monoclinic BaAl4O7 (barium aluminum oxide) [C2/c, no. 15], (31-1)-oriented surface, terminated by O (out of AlO) over a half-occupied layer of O, Al (out of AlO) and O, from the bulk band edges / HSE06 / ionization energy 7.90 eV
BiTeSe [C2/m], (20-1) surface, ending in Se over Te, from the bulk band edges / HSE06 / ionization energy 5.21 eV
GeNTe [C2/m], (11-1) surface, ending in Te over Ge, from the bulk band edges / r²SCAN+rVV10 / ionization energy 4.47 eV
orthorhombic KMgPO4·H2O [Pmn21, no. 31], (110)-oriented surface, terminated by H over O and O, from the bulk band edges / r2SCAN / ionization energy 6.23 eV
tetragonal InS (indium sulfide) [I4/mmm, no. 139], (110)-oriented surface, terminated by InS over InS, from the bulk band edges / HSE06 / ionization energy 4.89 eV
orthorhombic NiC6N2H4Br2 [Pmc21, no. 26], (010)-oriented surface, terminated by H (out of HBr) over C (out of 3 C), H, H, 2 C (out of 3 C), Br (out of HBr) and CN, from the bulk band edges / r²SCAN+rVV10 / ionization energy 4.64 eV
tetragonal Ag2Cu2O3 (silver copper oxide) [I41/amd, no. 141], (101)-oriented surface, terminated by 2 O over AgCu3, from the bulk band edges / HSE06 / ionization energy 6.45 eV
trigonal SrCaVF6 (strontium calcium vanadium fluoride) [P-31c, no. 163], (10-10)-oriented surface, terminated by VF2 (out of CaVF2) over 2 F, Ca (out of CaVF2) and 2 F, from the bulk band edges / r²SCAN+U / ionization energy 3.36 eV
tetragonal Nb2VO6 (niobium vanadium oxide) [P42/mnm, no. 136], (110)-oriented surface, terminated by 3 O over Nb4V2O6, from the bulk band edges / HSE06 / ionization energy 4.76 eV
cation-ordered orthorhombic ZnTiN2, (110)-oriented surface, terminated by TiN over N, from the bulk band edges / HSE06 / ionization energy 5.55 eV
α-Zr2O(PO4)2, (001)-oriented surface, terminated by ZrO3 over OP, from the bulk band edges / r2SCAN / ionization energy 6.72 eV
BaCuSi2P3 [P21/m], (010) surface, ending in BaCuP over SiP, from the bulk band edges / r2SCAN / ionization energy 3.71 eV
monoclinic Tb4N2Se3 [C2/m, no. 12], (31-2)-oriented surface, terminated by N over Tb4Se3, from the bulk band edges / HSE06 (remark: 4f levels left out) / ionization energy 5.03 eV
Sr4RhO6 [R-3c], (10-11) surface, ending in Sr over 2 O, from the bulk band edges / HSE06 / ionization energy 4.72 eV
monoclinic Mg3Te2Se [Cc, no. 9], (010)-oriented surface, terminated by MgTeSe over Mg, from the bulk band edges / HSE06 / ionization energy 6.40 eV
monoclinic Sr5Ga6O14 (strontium gallium oxide) [P21/c, no. 14], (010)-oriented surface, terminated by a half-occupied layer of Sr2Ga2O4 over O, from the bulk band edges / HSE06 / ionization energy 6.61 eV
stannite-type CuZn2InS4, (001)-oriented surface, terminated by a half-occupied layer of Zn over 2 S, from the bulk band edges / HSE06 / ionization energy 5.61 eV
MgCd3S4 [P-43m], (100) surface, ending in half a plane of Cd over 2 S, from the bulk band edges / HSE06 / ionization energy 6.42 eV
trigonal Ba2Mg12Sn7 intermetallic [P-3, no. 147], (10-10)-oriented surface, terminated by Mg over MgSn, from the bulk band edges / HSE06 / ionization energy 3.87 eV
monoclinic Ca2NbMoO6 (calcium niobium molybdenum oxide) [C2/m, no. 12], (100)-oriented surface, terminated by Ca2O2 over 2 O, from the bulk band edges / r²SCAN+U / ionization energy 3.04 eV
monoclinic ZrNF [P21/c, no. 14], (100)-oriented surface, terminated by F over Zr, from the bulk band edges / HSE06 / ionization energy 8.57 eV
BaSr2AlO4F [I4/mcm], (101) surface, ending in half a plane of O2F over Sr, O, BaAl, O, Sr, O2F and Sr, from the bulk band edges / HSE06 / ionization energy 5.96 eV
KC6HO4Cl2·2H2O [P21/c], (10-1) surface, ending in H over O (out of CO), H (out of CHO2), KHO (out of KHOCl), Cl (out of KHOCl), H, CO, CHO2, CH2OCl, C, C2O, C2O, C, CH2OCl, CO2 (out of CHO2), C (out of CO) and KHOCl, from the bulk band edges / HSE06 / ionization energy 6.32 eV
Ba3MgRu2O9 [P63/mmc], (0001) surface, ending in half a plane of Mg over 3 O, from the bulk band edges / HSE06 / ionization energy 4.94 eV
rhombohedral MgS (magnesium sulfide) [R3m, no. 160], (01-12)-oriented surface, terminated by a half-occupied layer of S over Mg, S and Mg, from the bulk band edges / r2SCAN / ionization energy 6.74 eV
orthorhombic Rb2S3 (rubidium sulfide) [Cmc21, no. 36], (010)-oriented surface, terminated by Rb over Rb and 2 S, from the bulk band edges / r²SCAN+rVV10 / ionization energy 3.05 eV
orthorhombic Al4CO4 [Cmc21, no. 36], (110)-oriented surface, terminated by Al over Al and CO2, from the bulk band edges / HSE06 / ionization energy 6.09 eV
CaTi4(PO4)6 [R-3], (10-14) surface, ending in O over Ti2O3, O and PO, from the bulk band edges / r2SCAN / ionization energy 7.87 eV
monoclinic GaAlS3 (gallium aluminum sulfide) [Cc, no. 9], (010)-oriented surface, terminated by GaS (out of GaAlS3) over AlS2 (out of GaAlS3) and GaAlS3, from the bulk band edges / r2SCAN / ionization energy 6.18 eV
monoclinic CsMgCl3·6H2O [C2/c, no. 15], (001)-oriented surface, terminated by a half-occupied layer of CsCl2 over H, from the bulk band edges / r2SCAN / ionization energy 7.18 eV
cubic double perovskite Pb2MgWO6, (100)-oriented surface, terminated by a half-occupied layer of Pb2O2 over MgWO4, from the bulk band edges / r2SCAN / ionization energy 5.86 eV
trigonal LaCuZnP2 (lanthanum copper zinc phosphide) [P3m1, no. 156], (10-12)-oriented surface, terminated by P over LaCu, from the bulk band edges / r2SCAN / ionization energy 3.70 eV